compound	symmetry	case	method	remark	result
ordered Sn0.5Ge0.5O2	Cmmm, orthorhombic	-	GW (G0W0@PBEsol)	-	computed lowest direct bandgap 2.126 eV
GeSnSe4	-	sheet, +2.4% biaxial strain in its plane	GGA-PBE	-	ionization potential (IP) 6.0 eV
AuAgTe4	P2/c	-3% biaxial strain in the (100) plane	GGA-PBEsol	-	longest Ag–X distance (X = first-shell neighbor) 3.013 Å; strain perpendicular to the (100) plane 2.193 %
TiPd4Te6Se4	P3m1, trigonal	-	vdW-DF-cx	-	average volume per atom 23 Å^3/atom
Ag4In	P-6m2, hexagonal	+1.2% isotropic strain within the (0001) plane	SevenNet-l3i5 (machine-learned potential)	-	average volume per atom 19 Å^3/atom
Ta3Si	P42/n, tetragonal	uniaxial [001] strain of +1.6%, laterally clamped	GGA-PBEsol	-	density of states N(E) averaged over approximately EF ± 0.4 eV 0.586 states/eV per atom; strain-induced change in total energy 4.194 meV atom⁻¹; uniaxial stress (tension positive) 5.043 GPa
TaNb2PO10	P-4, tetragonal	-	GGA-PBEsol	doubtful	electron band mass 1.62 m0
Mn2ZrTiO6	R3	-1.5% biaxial strain in the (0001) plane	revPBE	doubtful: it includes the strain energy of another functional's geometry	strain-induced change in total energy 26.16 meV atom⁻¹
TiSi2O6	C222, orthorhombic	under uniaxial strain of -0.8% in the [010] direction	GGA-PBE	-	a 5.184 Å; unit-cell edge length b 9.419 Å; lattice constant c 5.880 Å; D_calc 2.314 g cm⁻³; mean nearest-neighbour distance 1.649 Å; min. Ti–1NN distance 1.813 Å
ordered GaTe0.5Se0.5	Fmmm, orthorhombic	-	GGA-PBE	-	E_form -0.3 eV atom⁻¹
CSi5	P3m1, trigonal	-	LDA	-	average volume per atom 16 Å^3/atom
IrNi3GeSi3	Pm	-	GGA-PBEsol	-	density of states N(E) averaged over approximately EF ± 0.2 eV 0.275 states/eV per atom